wurtzite AlN in P6_3mc, vacancy–Be complex (V_{N}–Be_{Al}), charge -1, Cs symmetry, atom: the defect's Be, with 3 N as neighbours; r2SCAN; largest principal self-force constant with all other atoms frozen: 14.2 eV/Å²; self-force constant along the middle principal axis with the rest of the lattice frozen: 13.0 eV/Å²; minimum principal value of the onsite force-constant tensor Φ_ii (all other atoms clamped): 7.21 eV/Å²
amorphous In-Ga-Zn oxide (In:Ga:Zn = 1:4:1), O atom (bonded to 3 Ga; 2.85 Å from the defect) at interstitial H (charge -1; as H on metal; nearest metals Ga at 1.5 Å, Ga at 2.6 Å, Ga at 2.6 Å, In at 2.9 Å and Zn at 3.2 Å); r2SCAN (remark: not checked against measurements; a learned potential made the glass; usually not the lowest form at this charge; includes a lasting rearrangement of the glass; without the cell's charged background, about 0.2 eV higher per unit of positive charge; with the core hole its sign may differ); initial-state O 1s core-level binding energy shift relative to the O average in the defect-free film: -0.64 eV; initial-state ΔBE(O 1s) vs. the same atom without the defect: 0.12 eV
[WOF2(OH)2]− in water, trigonal bipyramidal, doublet; B3LYP-D4/C-PCM with 12 explicit outer waters; mean W–F bond distance: 1.988 Å; ⟨r(W–O_oxo)⟩: 1.730 Å; mean W–OH bond distance: 1.951 Å; number of hydrogen bonds donated to outer-sphere water molecules: 2; number of H-bonds accepted by the solute from the outer waters: 7
amorphous In-Ga oxide (In:Ga = 2:1), O atom (bonded to 3 In; 3.23 Å from the defect) at interstitial H (charge +1; as a hydroxyl; nearest metals In at 2.5 Å, In at 2.6 Å, In at 2.8 Å, Ga at 2.8 Å and In at 3.1 Å); r2SCAN (remark: not checked against measurements; a learned potential made the glass; without the cell's charged background, about 0.2 eV higher per unit of positive charge; with the core hole its sign may differ); initial-state O 1s core-level binding energy shift relative to the O average in the defect-free film: -0.28 eV; initial-state ΔBE(O 1s) vs. the same atom without the defect: 0.08 eV